First-principles data

Cu at the Σ9 (114)[1-10] symmetric tilt grain boundary in bcc Mo, substituting for Mo, 1.19 solute atoms per nm² by PBEsol + Landauer transport (remark: the same calculation in r2SCAN missed its lab check on pure metals' clean boundaries; may not be converged) -> solute-induced increase in specific grain boundary resistance -0.017 fΩ m², area-normalized resistance 0.822 fΩ m², average probability of electron reflection 51.1 %, Landauer conductance per unit area 0.6214 ×10¹⁵ S/m²